Computed values

| Crystal | Symmetry | System | Functional | Remark | Result |
|---|---|---|---|---|---|
| Σ11 (332)[1-10] symmetric tilt grain boundary in bcc Mo | - | stretched perpendicular to the GB plane at 0 K, in-plane lattice parameters fixed, bicrystal of 38 sites, 4.5 Å minimum width, GBs 13 Å apart, energy cutoff of 450 eV, strain measured from the undoped bicrystal length, tension taken as positive | DFT (r2SCAN) | not fully relaxed | σ_n at ε = 15% 17.5 GPa |
| dissociation of adsorbed SiCl2OH into adsorbed SiCl2 and OH on the Si-terminated Mo5Si3(110) surface | - | - | RPBE//rev-vdW-DF2 | not checked against measurements | ΔE_rxn (species adsorbed separately) 0.00 eV |
| amorphous In2O3 | - | O atom (neighbours In at 2.15 Å (which has 6 O), In at 2.20 Å (5 O), In at 2.25 Å (6 O), In at 2.28 Å (6 O)), no defects, quench #6, broadening = 1 eV, energy calibrated to expt. ZnO peak | LAK with a full core hole on r²SCAN geometries | not checked against measurements; a learned potential made the glass | O K-edge σ_abs at peak 1 of 4 1.12 Mb; O K-edge XANES peak height (absolute cross section, 2nd of 4 peaks) 0.56 Mb; photoabsorption cross-section σ at the 3rd of 4 O K-edge peaks 0.62 Mb; absolute height of the 4th of 4 oxygen K-edge XAS peaks 0.46 Mb |
| ZrSi2 | Cmcm | C49, cell axes c < a < b, [010] tensile loading with transverse stresses relaxed to zero | DFT (r2SCAN) | - | transverse strain along [100] at 15% tensile strain -3.0 %; transverse strain along [100] at 17.5% tensile strain -3.5 %; transverse strain along [100] at 20% tensile strain -3.9 %; transverse strain along [100] at 22.5% tensile strain -4.6 % |
| wurtzite AlN | P63mc | Li-Hf pair (Li_Al–Hf_Al), charge +1, spin 1, about Cs symmetry, nucleus: Al with 4 N at 1.87 to 1.89 Å, 1.89 Å from the atom with the most spin, mean of 2 alike, the lower in isotropic coupling's size of 2 such | hybrid DFT (HSE06) | the isotropic part lacks core polarization | aluminum-27 A-tensor principal value closest to zero -12.6 MHz; aluminum-27 A-tensor principal value ranked second by magnitude -14.2 MHz; largest-magnitude principal component of A(²⁷Al) -14.6 MHz |
| F loss from SiF4* to give SiF3* and F* on the Si-terminated (210) facet of HfSi (axis convention b < c < a) | - | - | optB88-vdW//rev-vdW-DF2 | not checked against measurements | ΔE_rxn (species adsorbed separately) -1.04 eV |
| H at an interstitial site in amorphous In-Ta oxide (In:Ta = 5:1 at. ratio) | - | - | HISS | a learned potential made the glass; leaves out levels buried in the valence band | scatter (standard deviation) over sites of the occupied Kohn-Sham level of H, q = -1 0.23 eV |
| one Sb atom incorporated in the a-SiC:H network with 42% H | - | charge state 0, averaged over the lowest-energy site in each cell | HSE06 on r²SCAN geometries | not checked against measurements; the glass is a bond-switching model | E_sol vs. isolated Sb atom -0.53 eV |
| added Co atom in a-Zr2Al2O7 | - | charge state +1, averaged over the lowest-energy site in each cell | DFT (r2SCAN) | a learned potential made the glass | Bader charge of Co 0.90 e; N↑ − N↓ 2 Bohr magnetons |
| bare Nb(110) surface | - | ordered monolayer of the thiol C6H6S (R-SH → RS* + ½ H2, R = phenyl) | BEEF-vdW on rev-vdW-DF2 geometries | not checked against measurements; a small difference, which magnifies errors | ΔE per added molecule (4.34 → 5.21 molecules/nm², ΔE < 0 favorable) -0.5 eV |
| reconstructed, initially bare β-Si3N4(0001) surface with 9.3 HF/nm² adsorbed | - | reaction HF(g) → HF(surface, split or whole), lateral cell area of 1.50 nm² | RPBE//r²SCAN+rVV10 | not checked against measurements; a rebuilt layer, which a real surface needn't reach; its edge-sharing tetrahedra may be unusually reactive | average reaction energy from zero to this coverage -2.43 eV; average ΔE of reaction over the coverage range from 6.0 per nm² to the present coverage -0.73 eV |
| adsorbed CHC(C)CH(O)CC on Ir(100) | - | - | rev-vdW-DF2 | - | minimum adsorbate–surface C–Ir distance 1.93 Å; minimum adsorbate–surface O–Ir distance 2.12 Å; longest C-C bond length in the adsorbate 1.58 Å; maximum C–H bond distance in the adsorbate 1.10 Å; d_C–O of the adsorbed species 1.44 Å |
| C interstitial near the nitrided SiO2/4H-SiC interface on the polar (0001) and (000-1) faces | - | 0.6 Å into the amorphous SiO2 from interface 2, the C face, (000-1), of 4H-SiC against nitrided SiO2, bonded to 1 N + 1 O + 1 Si at charge +2, bonded to 1 N + 1 O + 2 Si at charge -2 | hybrid DFT (HSE06) | one site in one model; includes a wider rearrangement of the stack; this method missed its lab check | effective correlation energy U for defect charge q = -1 0.61 eV |
| galena (PbS) | Fm-3m | Be atom occupying a Pb lattice site, using elemental reference phases for the atomic chemical potentials | rev-vdW-DF2 with HSE06 band edges | not checked against measurements | formation energy ΔE_f with the Fermi level at the center of the bandgap 0.14 eV; most stable charge state with the Fermi level at midgap 0.00 e |
| a single Ge adatom on bare GaN(10-10) | - | - | transition-state theory on PBEsol with r²SCAN+rVV10's prefactor | the same calculation in r2SCAN+rVV10 missed its lab check on barriers; the adatom is metastable, as it's lower once it enters or rearranges the surface; the prefactor is assumed, and may be tenfold off | hop frequency per pathway in the second easiest direction at 25 °C 3.4e-14 s⁻¹; hop frequency per pathway in the second easiest direction at 100 °C 6e-09 s⁻¹; hop frequency per pathway in the second easiest direction at 250 °C 0.0057 s⁻¹; hop frequency per pathway in the second easiest direction at 400 °C 12 s⁻¹ |
| adsorbed SiH(CH3)3 on Ru(0001) with preadsorbed CH3 at 5.9 per nm² | - | simulation cell of 1.02 nm² in the surface plane | rev-vdW-DF2 | an adsorbed state may be short-lived | maximum C–Si bond distance in the adsorbate 1.88 Å; d_Si–H of the adsorbed species 1.56 Å |
| the transition state for diffusion of B into the ferromagnetic Ni(100) surface | - | 1.8 B atoms/nm², between its most stable site up to 2.15 Å deep and that 2.15 to 4.3 Å deep | rev-vdW-DF2 | a whole plane shifted sideways, so it may depend on the slab's size; the saddle leads to a state with a displaced host atom | B height above the topmost atoms of the clean surface -2.11 Å; nearest-neighbor B–Ni distance 1.84 Å; Bader charge on B 0.09 e; magnetic moment change of the slab -2.2 Bohr magnetons |
| a Si dangling bond (backed by three N) with Sb in place of the Si near the interface of Si3N4 on the polar faces of Al0.25Ga0.75N | - | 5.1 Å into the amorphous Si3N4 from interface 2, the N face, (000-1), of Al0.25Ga0.75N against Si3N4 | TASK | one site in one model; the same calculation in HSE06 missed its lab check | thermodynamic charge-state transition energy (-1/-2) from the valence band top of Al0.25Ga0.75N 3.33 eV |
| amorphous indium gallium zinc oxide with an atomic ratio of In:Ga:Zn = 10:1:1 | - | O atom (of a hydroxyl; neighbours In at 2.14 Å (which has 6 O), In at 2.25 Å (6 O), In at 2.30 Å (6 O); H at 0.989 Å; 0.99 Å from the defect) at interstitial H (charge +1; as a hydroxyl; nearest metals In at 2.4 Å, In at 2.6 Å, In at 2.7 Å, In at 2.8 Å and In at 3.1 Å) | HSE06 on r²SCAN geometries | such values missed their lab check; a learned potential made the glass; the sign means little, as η is near 1 | oxygen-17 quadrupolar coupling C_Q 5.02 MHz; asymmetry parameter η of the electric field gradient tensor 0.93 |
| indium gallium oxide (amorphous, 3 In per 1 Ga) | - | O atom (bonded to 3 In and 1 Ga; 3.33 Å from the defect) at interstitial H (charge -1; as a hydroxyl; nearest metals In at 2.6 Å, In at 2.6 Å, In at 2.7 Å, In at 2.7 Å and In at 3.1 Å) | LAK on r²SCAN geometries | such values missed their lab check; a learned potential made the glass; metals trap two of the electrons, and in HSE06 such forms are almost never as stable as charge +1; includes a lasting rearrangement of the glass | oxygen-17 quadrupolar coupling C_Q 1.94 MHz |
| Ga7AlAs8 | F-43m | Y atom occupying a Ga lattice site, ordered alloy, 24g site with 4-fold As coordination, mean distance 2.46 Å, atoms exchanged with the pure elemental phases | rev-vdW-DF2 with HSE06 band edges | not checked against measurements | formation energy ΔE_f with the Fermi level at the center of the bandgap -0.10 eV; most stable charge state with the Fermi level at midgap 0.00 e |
| gas-phase dissociation Mo(PhEt) → Mo + PhEt | - | PhEt: ethylbenzene | CCSD(T)//ωB97X-D3(BJ) | not checked against measurements; some of this molecule's thresholds have a large triples correction | D_0 1.37 eV |
| clean P/Si(001)-2×1 | - | neutral Sb atom on Si's site, periodic cell with a 2.36 nm² cross section | HSE06-D3(BJ)//r²SCAN+rVV10 | a carrier lies partly on the slab's underside; its k-points omit Γ, so the gap may be too wide | calculated E_g,slab with Sb in the second atomic layer, surface states included 0.62 eV; highest occupied level of the slab with Sb in the second atomic layer, relative to vacuum -5.33 eV; lowest empty level of the slab with Sb in the second atomic layer, with respect to the vacuum level -4.71 eV |
| SiHCH3 adsorbed on Ni/Si-terminated NiSi(010) (axes b < a < c) | - | - | rev-vdW-DF2 | some starts fell apart, so it may be short-lived | minimum Si(ads)-Si(surf) bond distance 2.31 Å; minimum adsorbate–surface Si–Ni distance 2.53 Å; minimum adsorbate–surface H–Ni distance 1.68 Å; d_C–H of the adsorbed species 1.10 Å; d_C–Si of the adsorbed species 1.88 Å; d_Si–H of the adsorbed species 1.61 Å |
| silicon nitride cluster model Si(NH2)2(OH)-NHSiH3 in the second intermediate state of its Si–N bond-breaking reaction with aqueous HF2⁻ | - | no further explicit waters, etchant at 1 mol/L, associative path; at this point: adduct | B3LYP-D4/C-PCM | - | Si–N distance to the leaving group 2.127 Å; Si-F bond length (entering group) 1.710 Å; angle of the new bond relative to the bond to the leaving group 177 ° |
| MgO | Fm-3m | Na-Li pair (Na_Mg–Li_Mg), charge 0, spin 1, about C2v symmetry, nucleus: Mg with 6 O at 2.02 to 2.14 Å, 2.14 Å from the atom with the most spin, mean of 2 alike | DD-PBE0 on HSE06 geometries | HSE06, which gave the structure, may spread the hole too far; the isotropic part lacks core polarization | isotropic hyperfine constant a(²⁵Mg) 2.51 MHz; anisotropic ²⁵Mg hyperfine coupling constant b (A∥ = a + 2b) -0.39 MHz |
| Ta2N | P-31m | Na diffusion via vacancies, substituting for Ta, as a complex with a vacant Ta site | RPBE on r²SCAN geometries | not checked against measurements | solute–vacancy binding energy (positive = attractive) 0.33 eV |
| amorphous indium gallium zinc oxide with an atomic ratio of In:Ga:Zn = 2:1:2 | - | Ga atom (bonded to 4 O; 2.86 Å from the defect) at interstitial H (charge -1; as H on metal; nearest metals In at 1.8 Å, In at 2.2 Å, Ga at 2.7 Å, Zn at 2.8 Å and Ga at 2.9 Å) | LAK on r²SCAN geometries | such values missed their lab check; a learned potential made the glass; usually not the lowest form at this charge | C_Q(⁷¹Ga) 15.7 MHz |
| baddeleyite (ZrO2) | - | Y-La pair (Y_Zr–La_Zr), charge -1, spin 1/2, about C1 symmetry, nucleus: Zr with 7 O at 2.02 to 2.37 Å, 2.08 Å from the atom with the most spin | r²SCAN on HSE06 geometries | this charge is never the stable one; the isotropic part is numerically unsure by about 3 MHz; the isotropic part lacks core polarization; in a test radical the isotropic part was over 25% off the all-electron value | isotropic component of the ⁹¹Zr hyperfine tensor 12.4 MHz |
| Al3Ti | I4/mmm | free-standing 2.97 nm thick (112) film, D022 structure, 13 atomic layers | RPBE on rescaled r²SCAN geometries | functionals differ widely on its moments | DOS at E_F 0.521 states/(eV atom) |
| β-Ga2O3 | - | K atom occupying a Ga lattice site, defect of charge -2 on the octahedral gallium site, ignoring scattering by free electrons and holes, mean over crystal directions | PBEsol (partly with r²SCAN force constants) + T-matrix and Boltzmann transport | the same calculation in r2SCAN missed its lab check on dopants that give free carriers; the defect's scattering is probably a little low | lattice thermal conductivity at 300 K for a defect concentration of 1 × 10¹⁷ cm⁻³ 17.0 W/(m·K); κ_L at 300 K with 1 × 10¹⁸ defects/cm³ 16.9 W/(m·K); phonon contribution to the thermal conductivity at 300 K with 1 × 10¹⁹ defects per cm³ 16.4 W/(m·K); κ_ph (T = 300 K, N_def = 1 × 10²⁰ cm⁻³) 13.1 W/(m·K); 300 K lattice thermal conductivity at a defect density of 1E21 cm-3 6.81 W/(m·K) |
| amorphous In-Ga-Zn oxide (In:Ga:Zn = 1:3:2) | - | O atom (bonded to 1 Ga and 2 Zn at 1.82 to 1.99 Å) (the higher in coupling of 2 such), defect-free, quenched sample 6 | r²SCAN with semicore states | such values missed their lab check; a learned potential made the glass | oxygen-17 quadrupolar coupling C_Q 4.37 MHz |